First-principles data

With rev-vdW-DF2, we obtain for the reaction SiH4* → SiH3* + H* on Ru(0001) precovered with 11.8 F per nm² (1.02 nm² cell) (remark: this method missed its lab check on clean surfaces' barriers; the barrier may be too high, as the path starts above the reactants' lowest state; the layer rearranges into a higher form than its reference, and a lower one may exist; a lower path, on which other bonds change too, may exist; the barrier may be too low, as DFT didn't follow the whole path; any barrier to entering the layer is left out) an energy of the transition state relative to the gas-phase reactant of -0.08 eV.

With r2SCAN+rVV10, we obtain for the etch step (*O)3SiF + HF(g) + NH3(g) → (*O)2SiF2 + *OH + NH3(g) (HF breaking the Si-O back bond, with NH3 as the proton's relay) on SiO2 (amorphous, free surface OH: 1.4 nm⁻²) (Si site with initial bond lengths Si-F 1.58 Å and Si-O 1.62, 1.64, 1.66 Å, breaking the 1.66 Å bond, 1.45 nm² cell) (remark: not checked against measurements; one patch of a glass that a learned potential made; one site of one small amorphous model; other bonds change too; the surface is metastable, as it has a lower form) a reaction energy (from the separated reactants to the separated products) of -1.96 eV and a desorption energy of the gaseous product of 0.61 eV.

Calculations on a surface Hf atom (bonded to 6 O, and to O of the adsorbate; 1.3 Å below the adsorbate-free surface's top heavy atom) beside intact adsorbed AlMe2(OiPr) on clean monoclinic HfO2(-111) surface (coverage = 0.76/nm2) with HSE06 ΔSCF on r2SCAN+rVV10 geometries (remark: its lab check passed, but had no case like this; less sure for a transition metal in a compound) yield a core-level Hf 4f7/2 binding-energy shift (relative to the substrate's own line) of 0.08 eV.